First-principles data

At the GGA-PBEsol level, germanium on the thallium site (Ge_Tl) in orthorhombic CaTl2O4 (Cmcm) (1 out of 12) shows a ΔE_sub of -2.55 eV. At the GGA-PBEsol level, scandium on the lanthanum site (Sc_La) in A-type lanthanum(III) oxide (1 out of 18) shows a ΔE_sub of 0.36 eV. At the BEEF-vdW level, indium on the zinc site (In_Zn) in monoclinic Pd7ZnSb2As2 (C2/m) (1 out of 4) (remark: doubtful: it includes the strain energy of another functional's geometry) shows a ΔE_sub of -0.48 eV. At the r²SCAN level, beryllium on the germanium site (Be_Ge) in tetragonal Hf3Ge2 (P4/mbm) (1 out of 12) shows a ΔE_sub of 1.47 eV. According to SevenNet-0 (machine-learned potential), gallium on the zinc site (Ga_Zn) in tetragonal ordered Mg1.5Zn0.5ScAu (P-4m2) (1 out of 4) has a ΔE_sub of -0.23 eV. At the r²SCAN level, lanthanum on the molybdenum site (La_Mo) in A15 trimolybdenum silicide (1 out of 24) shows a ΔE_sub of 3.81 eV. According to r2SCAN+D3(BJ), bromine on the sulfur site (Br_S) (site 1 of 8) in trigonal Hf2ZrNbS8 (P3m1) (1 out of 32) has a ΔE_sub of 0.42 eV. According to r2SCAN+rVV10, platinum on the rhodium site (Pt_Rh) in rhombohedral BiRhF6 (R-3) (1 out of 4) has a ΔE_sub of 2.28 eV.